First-principles data

Crystal; Space group; Theory; Result
perovskite F3KNi; Pm-3m, no. 221; r2SCAN+U; "electron DOS mass m_de 5.0 mₑ; N_c at 300 K 2.8e+20 cm⁻³; energy difference from the first conduction band to the next with the same spin 0.35 eV; hole eff. mass 15 mₑ; hole DOS effective mass 42 mₑ; valence band effective density of states N_v at 300 K 6.7e+21 cm⁻³"
trigonal C2Na2Pd; P-3m1, no. 164; r2SCAN; electron band mass 0.25 mₑ
orthorhombic AcFe2O8Sr3; Amm2, no. 38; r2SCAN+U shifted to the HSE06 gap; "static refractive index n(0) 2.96; ε_∞ 8.79; refractive index n (λ = 589 nm) 1.99; Δn (long-wavelength limit) 0.990; optical birefringence at 589 nm 1.041; threshold energy for direct absorption of 1 per micrometer 0.96 eV"
orthorhombic Al2ScZr; Amm2, no. 38; r2SCAN; "mean net atomic charge of Sc from Bader analysis 1.34 e; mean net atomic charge of Zr from Bader analysis 0.82 e; mean net atomic charge of Al from Bader analysis -1.08 e"
monoclinic Na3Cu(NO3)(P2O7)·3H2O; P21/m, no. 11; HSE06; largest unsigned sphere-projected magnetic moment among copper sites 0.78 μ_B
tetragonal Ba2Pd3Sn4Zn; P-4m2, no. 115; r2SCAN; "number of 5s electrons per tin atom in filled states 1.6; occupied Sn 5s band center relative to the Fermi level -7.28 eV; number of 5p electrons per tin atom in filled states 3.1; occupied Sn 5p band center relative to the Fermi level -2.45 eV"
orthorhombic CPtTi3; Cmcm, no. 63; r2SCAN; "orbital-resolved DOS at E_F for Ti 3d (eV⁻¹ per Ti atom) 0.59; orbital-resolved DOS at E_F for Pt 5d (eV⁻¹ per Pt atom) 0.25; orbital-resolved DOS at E_F for C 2p (eV⁻¹ per C atom) 0.048"
monoclinic Nb4W3; Cm, no. 8; r2SCAN; "orbital-resolved DOS at E_F for Nb 4d (eV⁻¹ per Nb atom) 0.73; orbital-resolved DOS at E_F for W 5d (eV⁻¹ per W atom) 0.50"